compound  space group  system  functional  remark  result
cubic Y2O3  Ia-3  Zn on Y's site, charge 0, spin 1/2, on the Y site with 6 O at a mean 2.28 Å, about C1 symmetry  r2SCAN on HSE06 geometries  a lower, rearranged state exists  total spin population on the O atoms 1.03 electrons; total spin population on the Y atoms -0.03 electrons; total spin population on the Zn atoms 0.00 electrons
monoclinic O2Zr  P21/c  W at the Zr position (W(Zr)), 0 charge state, S = 1, near-C1 symmetry  DFT-HSE06  -  total spin population on the O atoms 0.41 electrons; total spin population on the W atoms 1.51 electrons; total spin population on the Zr atoms 0.08 electrons